With HSE06 hybrid DFT, we obtain for Lu4Sn3GeO14 (space group R-3m) (remark: doubtful: it includes the strain energy of another functional's geometry) a Lu2Sn2O7–Lu2Ge2O7 mixing energy (Fd-3m endmembers as reference) of 2.114 meV/atom. With HSE06 hybrid DFT, we obtain for Hf incorporated on the Zr sublattice (Hf_{Zr}) in In1 Ni1 Ru1 Zr1 (space group F-43m) (1 in every 8 substituted) a mean density of states in a window of roughly ±0.4 eV centred on E_F of 0.542 states/eV per atom. Calculations on W incorporated on the Ti sublattice (W_{Ti}) (next to 1 Rh and 12 Ti) in Rh1 Ti5 (space group P4/mmm) (1 in every 20 substituted) with PET-OMat-S (machine-learned potential) yield a ΔE_sub of 0.1 eV. Calculations on Li4 O5 S1 Sn2 (space group Cm) with GGA-PBEsol (remark: doubtful) yield a directionally averaged hole effective mass (harmonic mean) of 4.866 m0. Calculations on ordered Zn0.375Hg0.625Se0.5Te0.5 (space group Cm) with HSE06 hybrid DFT yield a calculated electronic band gap of 0.2 eV. Calculations on Al1 Ti2 Zn1 (space group P4/mmm) with PET-OMat-S (machine-learned potential) yield a compression modulus of 106 GPa. Calculations on ordered Zn0.5Hg0.5Se (space group Cm) with GGA-PBEsol yield a ΔH_f of -0.4 eV atom⁻¹. With r2SCAN meta-GGA, we obtain for Ni2 Ru2 W1 (space group Fmm2) a volume per atom of 13 Å³/atom. With r2SCAN meta-GGA, we obtain for Cu substituting for Ag (12-fold site) in YAg8Al4 (space group C2/m) (1 in 16) a mean density of states in a window of roughly ±0.4 eV centred on E_F of 0.317 states/eV per atom. With BEEF-vdW, we obtain for Gd1 Pd1 Sn1 (space group P-62m) a maximum spin magnetic moment on a single atom of 6.781 μB. Calculations on a (10-11)-oriented Ag2 Cu2 In1 surface (space group R-3m) (10.0 Å thick film) with SG4 yield a work function of 3.9 eV. Calculations on the (110) surface of LaBi2Sb2 (space group Cmcm) (8.8 Å film) with HSE06 hybrid DFT yield a mean density of states in a window of roughly ±0.2 eV centred on E_F of 0.479 states/eV per atom. Calculations on a (11-20)-oriented ordered Cd0.6Zn0.4S0.4Se0.6 surface (space group R3m) (8.2 Å thick film) with HSE06 hybrid DFT yield a mean nearest-neighbour distance of 2.440 Å, a film thickness (nucleus to nucleus) of 7.052 Å and a closest atom–atom distance of 2.273 Å. With HSE06 hybrid DFT, we obtain for the (101) surface of SrCa2Au3 (space group P4/mmm) (3.4 Å film) a work function of 3.1 eV. Calculations on Cu2ZrSTe2 (space group C2/m) with r2SCAN meta-GGA yield a calculated electronic band gap of 0.4 eV. With r2SCAN meta-GGA, we obtain for a (010)-oriented Ba2 Ca1 Nb1 O6 surface (space group C2/m) (11.9 Å thick film) a surface energy of 1.0 J/m2. With AM05, we obtain for the (100) surface of V7Ru (space group I4/mmm) (10.5 Å film) a mean density of states in a window of roughly ±0.2 eV centred on E_F of 1.148 states/eV per atom. Calculations on a (100)-oriented B2 Cr2 Ni1 surface (space group Immm) (10.6 Å thick film) with GGA-PBEsol yield a surface energy of 4.2 J/m2. Calculations on a (100)-oriented Ag1 Ga2 La2 surface (space group P4/mbm) (14.2 Å thick film) with PET-OMAD-S (machine-learned potential) yield a surface energy of 1.0 J/m2. Calculations on ordered Zn0.2Cd0.8S0.4Te0.6 (space group Cm) with HSE06 hybrid DFT yield a calculated electronic band gap of 1.0 eV. Calculations on the (110) surface of Sc2HfCu (space group P4/mmm) (4.4 Å film) with DFT-LDA yield a work function of 2.8 eV. Calculations on a neutral S vacancy defect (Vac_{S}) (6-fold site) in P2 S4 Zr5 (space group R-3m) (supercell of 33 atoms) with r2SCAN+D3(BJ) yield a mean density of states in a window of roughly ±0.4 eV centred on E_F of 0.435 states/eV per atom. With GGA-PBEsol, we obtain for a (010)-oriented Mo1 Ni1 P1 surface (space group Pnma) (10.9 Å thick film) a work function of 4.7 eV. With DFT-LDA, we obtain for the (11-20) surface of UHg2 (space group P6/mmm) (5.1 Å film) a magnetization M of 1.1 μ_B/atom.